Computed values

| Crystal | Space group | System | Functional | Remark | Result |
|---|---|---|---|---|---|
| Co2Ag2CuRu | C2/m | - | DFT (PBEsol) | - | mean density of states in a window of roughly ±0.4 eV centred on EF 0.944 states/eV per atom; spin polarization P close to the Fermi level -39.67 %; largest local magnetic moment (spin contribution) 1.852 μ_B |
| ZrNbSe3Te | Pm | -3% biaxial strain in the (001) plane | DFT (r2SCAN) | - | mean density of states in a window of roughly ±0.4 eV centred on EF 0.459 states/eV per atom |
| MnAu9Cu2 intermetallic | P4/mmm, tetragonal | - | DFT (PBEsol) | - | mean density of states in a window of roughly ±0.4 eV centred on EF 0.370 states/eV per atom; spin polarization P close to the Fermi level -26.59 %; largest local magnetic moment (spin contribution) 3.947 μ_B |
| Ba6Zn2AgIn3 intermetallic | Immm, orthorhombic | - | hybrid DFT (HSE06) | - | mean density of states in a window of roughly ±0.4 eV centred on EF 0.718 states/eV per atom |
| TiFe2In intermetallic | P4/mmm, tetragonal | udud magnetic order | DFT (r2SCAN) | - | mean density of states in a window of roughly ±0.4 eV centred on EF 0.710 states/eV per atom; largest local magnetic moment (spin contribution) 2.439 μ_B |
| CaY3Al8 | R3m | -3% biaxial strain in the (0001) plane | AM05 | - | mean density of states in a window of roughly ±0.4 eV centred on EF 0.537 states/eV per atom |
| vanadium molybdenum phosphide (VMoP2) | P-6m2, hexagonal | - | v2-sregTM | - | mean density of states in a window of roughly ±0.4 eV centred on EF 0.539 states/eV per atom |
| Ti6NbAl5 | P2/m | +3% shear strain between [100] and [010] | DFT (r2SCAN) | - | mean density of states in a window of roughly ±0.4 eV centred on EF 0.773 states/eV per atom; strain energy per atom 4.316 meV/atom; stress in shear 2.816 GPa |
| RuRh2In3 | I4/mmm | +2.25% biaxial strain in the (001) plane | DFT (LDA) | - | mean density of states in a window of roughly ±0.4 eV centred on EF 0.394 states/eV per atom |
| ordered Ga4.5In1.5N | P-3m1, trigonal | - | HISS | - | mean density of states in a window of roughly ±0.4 eV centred on EF 0.310 states/eV per atom |
| scandium aluminum oxide (Sc9Al3O2) | P-3m1, trigonal | [11-20] axis strained by -3.6%, remaining dimensions unchanged | DFT (r2SCAN) | doubtful: the average over energy may be far from the value at the Fermi level itself, and can even change the other way | mean density of states in a window of roughly ±0.4 eV centred on EF 0.822 states/eV per atom |
| NbW2Mo8 intermetallic | C2/m, monoclinic | -2.4% biaxial strain in (010), no Poisson relaxation | HSE03 | - | mean density of states in a window of roughly ±0.4 eV centred on EF 0.424 states/eV per atom; strain energy per atom 41.13 meV/atom; average in-plane stress (tensile positive) -18.51 GPa |